an interstitial N2 molecule in amorphous Ga-Zn oxide (Ga:Zn = 1:1), charge 0, as an N2 molecule, with N bonded to no metal, and N bonded to no metal by r2SCAN meta-GGA (remark: a learned potential made the glass) => N-N bond length 1.096 Å, highest harmonic wavenumber of the defect's atoms, with the host held 2363 cm-1, mean Bader charge of that N -0.04 e
amorphous In-Zn-O (In:Zn = 2:1) containing one interstitial N2 molecule, charge state 0, molecular N2, neither N atom bonded to a metal by r2SCAN meta-GGA (remark: a learned potential made the glass) => N-N bond length 1.092 Å, highest harmonic wavenumber of the defect's atoms, with the host held 2401 cm-1, mean Bader charge of that N -0.06 e
an interstitial N2 molecule in amorphous In-Ga-Zn oxide (In:Ga:Zn = 3:1:1), charge 0, as an N2 molecule, with N bonded to no metal, and N bonded to no metal by r2SCAN meta-GGA (remark: a learned potential made the glass) => N-N bond length 1.093 Å, highest harmonic wavenumber of the defect's atoms, with the host held 2406 cm-1, mean Bader charge of that N -0.03 e
molecular N2 at an interstitial site in a-InGaZnO4 with a reduced density of 5.53 g/cm³, charge state 0, molecular N2, neither N atom bonded to a metal by r2SCAN meta-GGA (remark: a learned potential made the glass) => N-N bond length 1.094 Å, highest harmonic wavenumber of the defect's atoms, with the host held 2396 cm-1, mean Bader charge of that N -0.03 e